DFT results

## OH-terminated amorphous SiO<sub>2</sub> (4.1 OH nm⁻²), band of the scissor of CH2 bonded to C and N (mixed with the antisymmetric deformation of CH3 bonded to N; antisymmetric deformation of CH3 bonded to C; the lower in wavenumber of 2 such; one mode per cell) at the reacting site after the step O-H* + Hf(NEtMe)4 → O-Hf(NEtMe)3* + HNEtMe, cell covering 1.5 square nanometres
r2SCAN+rVV10 results
remark: such values missed their lab check in r2SCAN+rVV10; one small patch, and a learned potential made the glass; the product may have lower forms
vibrational frequency in the harmonic approximation: 1462 cm⁻¹
vibrational wavenumber in the harmonic approximation with hydrogen exchanged for deuterium: 1053 cm⁻¹

## otherwise hydrogen-saturated 2×1 silicon (001) surface, band of the scissor of SiH2 bonded to two Si (one mode per cell) at the reacting site before the step Cl* + H* → HCl(g) (with both atoms from the first of two neighbouring top atoms that aren't dimerised (SiH-Cl and SiH-H); each site atom also has an outer H), cell covering 2.4 square nanometres
PBEsol results
vibrational frequency in the harmonic approximation: 849 cm⁻¹

## hydroxylated monoclinic HfO<sub>2</sub>(-111) slab carrying 2.3 bridging and 2.3 terminal OH groups per square nanometer, loss peak (mostly the O-H stretch of OH bonded to Hf) in the infrared difference spectrum (after less before, reacting groups only, field normal to the surface, 20 cm-1 line width) of the step O-H* + ZnEt2 → O-ZnEt* + C2H6, cell covering 1.3 square nanometres
r2SCAN+rVV10 results
remark: such values missed their lab check in r2SCAN+rVV10; the product may have lower forms
vibrational frequency in the harmonic approximation: 3809 cm⁻¹

## β-Si<sub>3</sub>N<sub>4</sub>(0001) with NH<sub>2</sub> and NH coverages of 6.0 and 6.0 nm⁻², band of the N-H stretch of weakly hydrogen-bonded NH2 bonded to Hf and Si (the lower in wavenumber of 2 such; one mode per cell) at the reacting site after the step N-HfCl3* + NH3 → N-HfCl2(NH2)* + HCl (earlier: HfCl4 binds at N-H and loses Cl as HCl), cell covering 1.5 square nanometres
PBEsol results
remark: such values missed their lab check in r2SCAN+rVV10; the product may have lower forms
vibrational frequency in the harmonic approximation: 3227 cm⁻¹